DFT results

Ta15PtAg16O48 in R-3, No. 148 / r2SCAN meta-GGA / formation energy -2.10 eV/atom
Sr2SiS4 in Pnma, No. 62 / r²SCAN+rVV10 / formation energy -1.80 eV/atom
ZrS in P4/nmm, No. 129 / r2SCAN meta-GGA / formation energy -1.66 eV/atom
Be2AgPd3 in P4/mmm, No. 123 / r2SCAN meta-GGA / formation energy -0.46 eV/atom
Y2Au3Cd3 in R3m / r2SCAN meta-GGA / formation energy -0.62 eV/atom
Fe3Ni2N in P4132 / r2SCAN meta-GGA / formation energy -0.07 eV/atom
Cu63Cr in Fm-3m, No. 225 / r2SCAN meta-GGA / formation energy 0.01 eV/atom
TiTaSe4 in P2/m / r²SCAN+rVV10 / formation energy -1.12 eV/atom